LAK with a full core hole on r²SCAN geometries gives an O atom (of a hydroxyl; neighbours In at 2.11 Å (which has 6 O), In at 2.20 Å (6 O), In at 2.33 Å (6 O); H at 0.974 Å; 0.97 Å from the defect) at interstitial H (charge +1; as a hydroxyl; nearest metals In at 2.5 Å, In at 2.6 Å, In at 2.6 Å, In at 3.0 Å and In at 3.4 Å) in amorphous In2O3 (1 eV broadening, energy scale calibrated to ZnO's measured peak) (remark: not checked against measurements; a learned potential made the glass) an oxygen K-edge photoabsorption cross section at peak 1 of 2 of 2.02 Mb and an O K-edge XAS intensity at the top of peak 2 of 2 (as a cross section) of 0.78 Mb.
LAK with a full core hole on r²SCAN geometries predicts that an O atom (neighbours Ga at 1.88 Å (which has 4 O), Ga at 1.88 Å (5 O), Ga at 2.05 Å (6 O)) in amorphous Ga-Zn oxide (Ga:Zn = 5:1) (defect-free, quenched sample 2, rearranged to a lower form, 1 eV broadening, energy scale calibrated to ZnO's measured peak) (remark: not checked against measurements; a learned potential made the glass) has an oxygen K-edge photoabsorption cross section at peak 1 of 3 of 1.15 Mb, an O K-edge XAS intensity at the top of peak 2 of 3 (as a cross section) of 0.88 Mb and a σ$_{peak}$ (O K-edge XAS, peak 3 of 3) of 0.34 Mb.
LAK with a full core hole on r²SCAN geometries predicts that an O atom (neighbours Zn at 1.93 Å (which has 4 O), Zn at 1.94 Å (4 O), Zn at 1.96 Å (4 O), Zn at 2.06 Å (5 O); 3.55 Å from the defect) at an O vacancy (charge 0; the missing O was bonded to 4 Zn; nearest metals Zn at 1.5 Å, Zn at 1.6 Å, Zn at 2.3 Å, Zn at 2.4 Å and Zn at 3.6 Å) in amorphous Ga-Zn oxide (Ga:Zn = 1:5) (1 eV broadening, energy scale calibrated to ZnO's measured peak) (remark: not checked against measurements; a learned potential made the glass) has an oxygen K-edge photoabsorption cross section at peak 1 of 4 of 0.86 Mb, an O K-edge XAS intensity at the top of peak 2 of 4 (as a cross section) of 0.90 Mb, a σ$_{peak}$ (O K-edge XAS, peak 3 of 4) of 0.88 Mb and an O K-edge absorption cross section at the 4th of 4 peaks of 0.41 Mb.
r²SCAN with a full core hole gives an O atom (neighbours Ga at 1.87 Å (which has 5 O), Zn at 1.90 Å (4 O), In at 2.05 Å (6 O)) in a-InGaZnO$_{4}$ cooled at a rate of 270 × 10¹² K/s (defect-free melt-quenched model 5, after rearrangement to a lower-energy configuration, 1 eV broadening, energies calibrated against the measured peak of ZnO) (remark: not checked against measurements; a learned potential made the glass) an oxygen K-edge photoabsorption cross section at peak 1 of 3 of 1.19 Mb, an O K-edge XAS intensity at the top of peak 2 of 3 (as a cross section) of 0.76 Mb and a σ$_{peak}$ (O K-edge XAS, peak 3 of 3) of 0.66 Mb.